Calculated properties

WGeSi (space group C2/m, No. 12) by GGA-PBEsol -> DOS within ~0.4 eV of EF 0.200 states/eV per atom
C14 Mn2Ti by r²SCAN -> DOS within ~0.4 eV of EF 1.181 states/eV per atom
VTaC (space group P3m1, No. 156), neutral tantalum-on-vanadium antisite, 27-atom supercell by GGA-PBEsol -> DOS within ~0.4 eV of EF 0.487 states/eV per atom
Hf2CN (space group P-3m1, No. 164), neutral nitrogen monovacancy, 36-atom supercell by GGA-PBEsol -> DOS within ~0.4 eV of EF 0.292 states/eV per atom
Ge2Si2C (space group R3m, No. 160), gallium dopant on a silicon site (site 1 of 4), 8.33% Ga doping by GFN1-xTB (tight binding) -> DOS within ~0.4 eV of EF 0.228 states/eV per atom
SnRh2 (space group Pnma, No. 62), indium dopant on a tin site, 25% In doping by GGA-PBEsol -> DOS within ~0.4 eV of EF 0.737 states/eV per atom
Si4Ge3C (space group P-43m, No. 215) by GFN1-xTB (tight binding) -> DOS within ~0.4 eV of EF 0.168 states/eV per atom, mixing enthalpy with respect to F-43m SiGe and F-43m SiC 138.2 meV per atom
Ta5ZrC6 (space group P-3m1, No. 164), neutral carbon interstitial, 36-atom supercell by rev-vdW-DF2 -> DOS within ~0.4 eV of EF 0.302 states/eV per atom
Pb3La4 (space group I-43d, No. 220) by r²SCAN -> DOS within ~0.4 eV of EF 0.492 states/eV per atom
InNi6As (space group P4/mmm, No. 123), aluminum dopant on an indium site, on 1 of 4 sublattice sites by GGA-PBEsol -> DOS within ~0.4 eV of EF 0.689 states/eV per atom
GeSi9C2 (space group P1) by optB88-vdW -> DOS within ~0.4 eV of EF 0.101 states/eV per atom
HfWSTe3, tantalum dopant on a hafnium site in a sheet, 25% Ta doping by GGA-PBE -> DOS within ~0.4 eV of EF 0.508 states/eV per atom
CrNbHfN3 (space group P3m1, No. 156), sulfur dopant on a nitrogen site (next to 3 Hf and 3 Nb), on 1 of 12 sublattice sites by GGA-PBEsol (remark: doubtful: the cells may differ in a second way, such as a distortion that only some of them made, so their differences needn't come from the stated change) -> DOS within ~0.4 eV of EF 0.362 states/eV per atom, spin polarisation in the vicinity of the Fermi level -7.08 %, total magnetization of the cell 8.516 μB, largest atomic spin magnetic moment 2.445 μB
B2CTe, Sb substituting for Te in a sheet, 25% Sb by GGA-PBE -> DOS within ~0.4 eV of EF 0.199 states/eV per atom
epsilon-hafnium dihydride, neutral hafnium interstitial, 24-atom supercell by r²SCAN -> DOS within ~0.4 eV of EF 0.236 states/eV per atom
LuGa3 (space group Pm-3m), Ta substituting for Lu, 12.5% Ta by GGA-PBEsol (remark: doubtful: the k-mesh, or the interpolation on it, may be too coarse) -> DOS within ~0.4 eV of EF 0.297 states/eV per atom
SnInAg9Sb (space group P4mm, No. 99) by LDA -> DOS within ~0.4 eV of EF 0.322 states/eV per atom
Sn8AuPd (space group C2, No. 5), bismuth dopant on a tin site (site 1 of 2), on 1 of 24 sublattice sites by GGA-PBE -> DOS within ~0.4 eV of EF 0.401 states/eV per atom
Ga4YLi (space group P-6m2, No. 187), neutral yttrium monovacancy, 36-atom supercell by GGA-PBE -> DOS within ~0.4 eV of EF 0.219 states/eV per atom
pyrite-type PdS2 (space group Pa-3), Cl substituting for S, 1 in 16 by GGA-PBE -> DOS within ~0.4 eV of EF 0.596 states/eV per atom
awaruite (FeNi3), cobalt dopant on an iron site, on 1 of 8 sublattice sites by GGA-PBE -> DOS within ~0.4 eV of EF 0.970 states/eV per atom, spin polarisation in the vicinity of the Fermi level -63.04 %, total magnetization of the cell 37.5 μB, largest atomic spin magnetic moment 2.915 μB
SnGe7 (space group Pmm2), neutral Ge-on-Sn antisite, 32-atom cell by GFN1-xTB (tight binding) -> DOS within ~0.4 eV of EF 0.060 states/eV per atom
Hf3Zr2N5 (space group C2/m) by r2SCAN+rVV10 -> DOS within ~0.4 eV of EF 0.301 states/eV per atom
PbTaS2 (space group P63/mmc, No. 194) by r²SCAN (remark: doubtful) -> DOS within ~0.4 eV of EF 0.336 states/eV per atom
PdIrSi2 (space group Pmm2, No. 25), gallium dopant on a silicon site (site 4 of 6), 8.33% Ga doping by optB88-vdW -> DOS within ~0.4 eV of EF 0.311 states/eV per atom
Cu3NiCo2 (space group P-3m1, No. 164) by GGA-PBEsol -> DOS within ~0.4 eV of EF 0.866 states/eV per atom, spin polarisation in the vicinity of the Fermi level -60.16 %, largest atomic spin magnetic moment 1.673 μB
WVN2 (space group P-6m2, No. 187), oxygen dopant on a nitrogen site, 25% O doping by GGA-PBEsol -> DOS within ~0.4 eV of EF 0.413 states/eV per atom
Al8CaBa (space group Cmmm, No. 65) by GGA-PBE -> DOS within ~0.4 eV of EF 0.301 states/eV per atom
Sn4PdFe (space group I422, No. 97) by r²SCAN -> DOS within ~0.4 eV of EF 0.494 states/eV per atom, spin polarisation in the vicinity of the Fermi level -27.81 %, largest atomic spin magnetic moment 2.372 μB
HfTiN2 (space group P3m1), O substituting for N (site 4 of 6), 5.56% O by vdW-DF2 -> DOS within ~0.4 eV of EF 0.376 states/eV per atom
SnSi3 (space group I-42d, No. 122) by LDA -> DOS within ~0.4 eV of EF 0.370 states/eV per atom
Mg3PSb (space group Cmme, No. 67) by GGA-PBEsol -> DOS within ~0.4 eV of EF 0.214 states/eV per atom